{"compound": "CH2OH adsorbed on the Ir(211) surface precovered with 12.8 × 10^14 F atoms/cm²", "system": "A = 1.09 nm²", "method": "rev-vdW-DF2", "shortest bond from adsorbate C to surface Ir [Å]": 2.09, "shortest bond from adsorbate O to surface Ir [Å]": 2.15, "C-H bond length within the adsorbate [Å]": 1.09, "C-O bond length within the adsorbate [Å]": 1.39, "O-H bond length within the adsorbate [Å]": 1.02}